First-principles data

[DFT-PBEsol] HfMo3C2N2 in P3m1, #156: lowest zone-center optical phonon frequency (negative if imaginary) = 110.4 cm⁻¹
[DFT-PBEsol] titanium vanadium molybdenum oxide TiV2MoO6 in R3, #146, +2.4% (11-20) biaxial strain, out-of-plane dimension fixed (remark: doubtful): lowest zone-center optical phonon frequency (negative if imaginary) = 150.4 cm⁻¹
[DFT-HSE06] rubidium sodium indium bromide Rb2NaInBr4 in P2/m, #10: formation energy per atom = -1.56 eV/atom
[DFT-HSE06] MgNa2SiSe4 in I-42m: formation energy per atom = -1.01 eV/atom
[DFT (LDA)] Cu2ZnTiS4 in I-42m: formation energy per atom = -0.85 eV/atom
[DFT-r2SCAN] Fr2SbIBr4 in I4mm, #107: lowest zone-center optical phonon frequency (negative if imaginary) = 24.69 cm⁻¹, ⟨ε∞⟩ = 3.242, static refractive index n(0) averaged over directions = 1.801, linear birefringence (e-ray index minus o-ray index) = -0.112
[DFT-r2SCAN] Pb4GeS4Se in R3m, #160: lowest zone-center optical phonon frequency (negative if imaginary) = -56.03 cm⁻¹
[RPA@r2SCAN] Pd4Cu2InSn intermetallic in Cmmm, #65: formation energy per atom = -0.49 eV/atom